DFT results

We ran DFT (r2SCAN) on ScTiC2 in R-3m, #166 and found that its DOS within ~0.4 eV of EF is 0.406 states/eV per atom.
We ran DFT (PBEsol) on the (111) face of AuCu3-type ScIn3 (7.7 Å slab) and found that its electron work function is 4.1 eV.
We ran DFT (PBEsol) on the (0001) surface of hexagonal La2O3 in P-3m1 (12.1 Å film) and found that its nearest-neighbor distance averaged over all atoms is 2.411 Å, its separation of the film's two opposite outermost atomic planes is 10.20 Å and its minimum atomic pair distance r_min is 2.333 Å.
We ran DFT (PBE) on the (0001) surface of SiSn in P-6m2 (21.1 Å film, hydrogen-capped) and found that its surface energy referenced to the bulk and molecular H2 is 0.420 J/m^2.
We ran MACE-MPA-0+D3(BJ) (machine-learned potential) on Si2GeN4 in P21/m, #11 and found that its enthalpy of formation is -0.9 eV atom⁻¹.
When the (100) face of Mg3F2Br4 in I4/mmm, #139 (15.7 Å slab) is calculated with DFT (PBE), the CBM depth below vacuum is 3.8 eV.
When a Bi(Lu) center in NaLuS2 in R-3m, #166 (sublattice concentration 1/7) is calculated with r2SCAN+rVV10, the theoretical largest gap near EF is 2.872 eV and the theoretical HOMO-LUMO gap is 2.872 eV.
We ran SCAN on an isolated sheet of Mo3SeS5 (remark: doubtful) and found that its CBM depth below vacuum is 4.2 eV.
When an isolated sheet of BiSbSeTe2 in R3m, #160 (number of layers: 1) is calculated with r2SCAN+D3(BJ) (remark: doubtful: it includes the strain energy of another functional's geometry), the enthalpy of formation is -0.2 eV atom⁻¹.
When a (0001)-oriented film of Zn (t ≈ 7 Å, outermost Zn atoms replaced with Ag) is calculated with DFT (PBEsol), the nearest-neighbor distance averaged over all atoms is 2.612 Å, the vertical height h between the lowest and highest atoms is 4.868 Å and the distance from a substituted site to the nearest host atom in the film is 2.863 Å.
When a neutral Rh vacancy in Rh3Al in P63/mmc (24-atom cell) is calculated with SCAN, the DOS within ~0.4 eV of EF is 0.904 states/eV per atom.
When an isolated sheet of ZrSeS is calculated with DFT (PBEsol) (remark: doubtful), the ionization potential is 5.8 eV.
We ran revPBE on a Sr(Lu) center in YLuO3 in P-3m1, #164 (sublattice concentration 1/6) and found that its theoretical largest gap near EF is 4.349 eV and its theoretical HOMO-LUMO gap is 0.000 eV.
We ran DFT-LDA on a Hg(Al) center in In2GaAlO6 in R3, #146 (sublattice concentration 1/4) (remark: doubtful: it includes the strain energy of another functional's geometry) and found that its substitution energy is 9.2 eV.
When the (001) face of rutile-type MnF2 (6.6 Å slab) is calculated with WC (remark: not the ground state), the net magnetization is 1.7 μB/atom.
When V4Sn3GeH4 in P-6m2 is calculated with DFT (PBEsol), the density is 7.440 g/cm^3, the nearest-neighbor distance averaged over all atoms is 2.131 Å, the lattice constant a is 6.473 Å, the cell parameter along the c axis is 3.915 Å, the mean nearest-neighbour (NN) distance of tin for a coordination number of 12 is 2.715 Å and the mean nearest-neighbour (NN) distance of germanium for a coordination number of 12 is 2.681 Å.